First-principles data

Task: estimate the LDA result for La$_{3}$Si$_{2}$ in P4/mbm (at p = 4 GPa).
Answer: volume change -5.302 %

Task: estimate the PBE+D3(BJ) result for MoReS$_{4}$ in P$\bar{3}$m1 (at p = 1 GPa).
Answer: volume change -1.751 %

Q: What does PBEsol give for Sr$_{6}$CN$_{2}$Te in P4/mmm (at p = 1.5 GPa)?
A: The volume change is -2.898 %.

Q: What does PBEsol give for MnFeO$_{3}$ in R3c (at p = 6 GPa)?
A: The volume change is -10.59 %.

Q: What does PBE+D3(BJ) give for NbReS$_{2}$Se$_{2}$ in R3m (at p = 2 GPa)?
A: The volume change is -3.162 %.

Q: What does PBEsol give for Sn$_{5}$C$_{4}$Ge in R3m (at p = 5 GPa)?
A: The volume change is -5.430 %.

Task: estimate the rVV10 result for B2NP in P-3m1 (at 1 GPa).
Answer: volume change -2.177 %

Q: What does PBE give for PdO2 in P42/mnm (at 8 GPa)?
A: The volume change is -3.929 %.

Task: estimate the PBE result for AgInMo$_{2}$O$_{8}$ in I$\bar{4}$ (at p = 20 GPa).
Answer: volume change -14.34 %

Q: What does PBE give for BaPd$_{2}$P$_{2}$ in P4/mmm (at p = 0.5 GPa)?
A: The volume change is -0.801 %.

Q: What does r²SCAN give for Mo2WHfN4 in P3m1 (at p = 7.5 GPa)?
A: The volume change is -2.093 %.

Task: estimate the PBEsol result for Ni$_{3}$CuIn$_{2}$ in P$\bar{6}$m2 (at p = 12 GPa).
Answer: volume change -6.600 %

Task: estimate the PBEsol result for ilmenite-type CaSnO$_{3}$ (at p = 12 GPa).
Answer: volume change -7.647 %

Q: What does PBEsol give for PbZrO$_{2}$Se in P4/mmm (at p = 7.5 GPa)?
A: The volume change is -6.076 %.

Q: What does PBEsol give for Na$_{2}$SnPbI$_{6}$ in P4/mmm (at p = 1.5 GPa)?
A: The volume change is -6.939 %.

Q: What does PBEsol give for ZrPCl in P-4m2 (at 1 GPa)?
A: The volume change is -1.133 %.

Q: What does PBE give for Ca2CuSbO4 in P4/mmm (at 20 GPa)?
A: The volume change is -15.59 %.

Task: estimate the PBEsol result for In$_{3}$Ga$_{2}$AlAsN$_{5}$ in P3m1 (at p = 8 GPa).
Answer: volume change -5.444 %

Task: estimate the PBEsol result for SnZnTe2 in R-3m (at 1 GPa).
Answer: volume change -1.742 %

Q: What does LDA give for TiOF2 in P4/mmm (at 4.5 GPa)?
A: The volume change is -2.772 %.

Task: estimate the PBE result for Sr$_{2}$PbMgNb$_{2}$O$_{9}$ in P$\bar{3}$m1 (at p = 10 GPa).
Answer: volume change -6.137 %

Q: What does PBE give for AuInSeTe in P3m1 (at p = 6 GPa)?
A: The volume change is -10.74 %.

Q: What does rev-vdW-DF2 give for CaSn$_{2}$ZnSe$_{4}$ in P4mm (at p = 2 GPa)?
A: The volume change is -5.184 %.

Task: estimate the rev-vdW-DF2 result for GeSn$_{2}$C$_{3}$ in P3m1 (at p = 4 GPa).
Answer: volume change -4.805 %

Task: estimate the PBE result for Li$_{2}$TaNbO$_{6}$ in R3 (at p = 5 GPa).
Answer: volume change -5.592 %

Task: estimate the PBEsol result for LaBiTi2O6 in P4/mmm (at 12 GPa).
Answer: volume change -5.449 %

Task: estimate the PBEsol result for white tin (Sn) (at p = 1 GPa).
Answer: volume change -1.702 %

Q: What does PBE give for FeNi$_{5}$ in P$\bar{3}$m1 (at p = 8 GPa)?
A: The volume change is -3.717 %.

Task: estimate the PBEsol result for paraelectric LiTaO$_{3}$ (at p = 16 GPa).
Answer: volume change -7.869 %

Q: What does PBEsol give for Al$_{3}$GaO$_{6}$ in R3 (at p = 12 GPa)?
A: The volume change is -4.498 %.

Q: What does rev-vdW-DF2 give for Ta4WN4Cl4 in P3m1 (at 6 GPa)?
A: The volume change is -11.58 %.

Task: estimate the PBEsol result for Hf3Pt in P63/mmc (at 10 GPa).
Answer: volume change -5.736 %